Calculated properties

With PBE, we obtain for the zirconium molybdenum nitride ZrMoN2 (space group P-3m1) (remark: doubtful) a D(E) averaged from about 0.2 eV below to about 0.2 eV above E_F of 0.336 states/eV per atom and a mean magnitude of the group velocity on the Fermi surface of 3.346 10⁵ m/s.
Calculations on the molybdenum rhenium sulfide MoReS4 (space group P-6m2) with r2SCAN yield a D(E) averaged from about 0.2 eV below to about 0.2 eV above E_F of 0.597 states/eV per atom.
Calculations on the aluminum gallium selenide Al3GaSe4 (space group I422) (pressure: 3 GPa) with PBEsol yield a D(E) averaged from about 0.2 eV below to about 0.2 eV above E_F of 0.065 states/eV per atom.
Calculations on C15 HfZn2 (space group Fd-3m) with AM05 yield a D(E) averaged from about 0.2 eV below to about 0.2 eV above E_F of 1.140 states/eV per atom.
With PBE, we obtain for intermetallic Li2InPb (space group Fm-3m) ((001) in-plane biaxial strain of +3%, no out-of-plane cell relaxation) (remark: doubtful: the k-mesh, or the interpolation on it, may be too coarse) a D(E) averaged from about 0.2 eV below to about 0.2 eV above E_F of 0.400 states/eV per atom and a mean magnitude of the group velocity on the Fermi surface of 10.43 10⁵ m/s.
Calculations on Li3In (space group Fm-3m) with PBEsol yield a D(E) averaged from about 0.2 eV below to about 0.2 eV above E_F of 0.397 states/eV per atom, a mean magnitude of the group velocity on the Fermi surface of 8.469 10⁵ m/s, a shear modulus (VRH average) of 15.78 GPa, an aggregate Young's modulus Y (VRH) of 39.50 GPa, an elastic tensor component C11 of 35.00 GPa and an elastic tensor component C12 of 22.33 GPa.
Calculations on the yttrium ruthenium phosphide YRu2P2 (space group I4/mmm) with LDA (VWN) yield a D(E) averaged from about 0.2 eV below to about 0.2 eV above E_F of 0.373 states/eV per atom.
Calculations on the chromium tantalum nitride CrTaN2 (space group R-3m) with revPBE yield a D(E) averaged from about 0.2 eV below to about 0.2 eV above E_F of 0.499 states/eV per atom, a mean magnitude of the group velocity on the Fermi surface of 5.119 10⁵ m/s, an electron spin polarization in an energy window around E_F of 5.86 % and a largest local spin magnetic moment μ_spin of 1.839 Bohr magnetons.